Computed values

DFT (PBEsol) predicts that a (001) film of Ni-Cu compound NiCu (film thickness ~12 Å) has a work function of 5.01 eV.

DFT (PBEsol) gives the (001) surface of SnO2 (Fd-3m) (8.9 Å film) an ionization energy of 6.39 eV. In the lab, SnO2 (P42/mnm) shows an ionisation energy of 8.6 eV.

HSE06 hybrid DFT gives the (110) facet of La-Zn-Al compound La3Zn2Al (P4/mmm, #123) (13.0-Å-thick slab) (remark: doubtful: it includes the strain energy of another functional's geometry) a surface energy σ of 0.82 J m-2.

DFT (PBEsol) predicts that a tellurium-for-arsenic substitution (site 1 of 2) in ordered AlAs0.6Sb0.4 (Cm, #8) (1 in every 15 substituted) (remark: doubtful) has an energy of substitution of 0.85 eV.

PET-OMAD-S (machine-learned potential) predicts that an antimony-for-tungsten substitution (site 3 of 3) in TaW3S4Se4 (Pm, #6) (1 in every 6 substituted) (remark: doubtful: it includes the strain energy of another functional's geometry) has an energy of substitution of 4.63 eV.

r2SCAN meta-GGA gives a (001) film of LaAu (about 9 Å thick, with Cu for the outermost Au) an electronic density of states near the Fermi level (within about 0.2 eV) of 0.918 states/eV per atom.

TASK gives the (100) surface of B3N2P (I-4m2) (8.3 Å film) a calculated smallest valence-to-conduction band gap at the same k-point of 2.067 eV.

r2SCAN+rVV10 predicts that the (101) facet of Ti4CoGe3 (titanium cobalt germanide) (I4/mcm, #140) (4.4-Å-thick slab) (remark: doubtful: it includes the strain energy of another functional's geometry) has a surface energy σ of 1.96 J m-2.

MS-B86bl predicts that the neutral tellurium vacancy (next to 1 Ga and 5 In) in ordered In0.625Ga0.375Te (I4/mmm, #139) (32-atom cell, chemical potentials of the pure elements) (remark: doubtful: it includes the strain energy of another functional's geometry) has a defect formation enthalpy ΔHf of 1.49 eV.

r2SCAN meta-GGA predicts that the (001) facet of Pt-Ni-Cu compound Pt2NiCu3 (I4_1/amd, #141) (22.0-Å-thick slab) has a surface energy σ of 1.91 J m-2.

WC predicts that a neutral zirconium-on-rhodium antisite (site 3 of 3) in La2ZrRh4Sb3 (lanthanum zirconium rhodium antimonide) (P-4m2, #115) (30-atom cell, chemical potentials of the pure elements) (remark: doubtful: it includes the strain energy of another functional's geometry) has a defect formation enthalpy ΔHf of 2.92 eV.

HSE06 hybrid DFT gives a (100) film of W-Mo compound W5Mo4 (about 9 Å thick, with cobalt in place of the outermost tungsten) an electronic density of states near the Fermi level (within about 0.2 eV) of 0.677 states/eV per atom.